Simulation summary

## hydrogen-passivated germanium (111) surface, reaction GeH2(g) + H* → GeH3* (insertion in a surface bond) at a surface Ge atom, 1.25 nm² slab cell
r2SCAN+rVV10 results
d(Ge–Ge) at the TS (bond formed): 2.52 Å
transition-state interatomic distance of the Ge–H bond made in the reaction: 1.72 Å
R(Ge-H) in the transition-state geometry, bond broken: 1.88 Å
lower bound on ν_imag at the transition state: 279 cm⁻¹

## clean Si(001)-(2×1) surface, reaction GeH4(g) → GeH3* + H* (dissociative adsorption; GeH3 goes to the Ge atom and H to the Si atom) at the two atoms of one dimer (bare Si and bare Ge), 2.36 nm² slab cell
r2SCAN+rVV10 results
d(Ge–Ge) at the TS (bond formed): 2.92 Å
transition-state interatomic distance of the H–Si bond made in the reaction: 1.58 Å
R(Ge-H) in the transition-state geometry, bond broken: 1.89 Å
lower bound on ν_imag at the transition state: 218 cm⁻¹